{"compound": "trigonal Cu2ZrCl6", "space_group": "P-3", "method": "HSE06+D3", "calculated band gap [eV]": 3.06}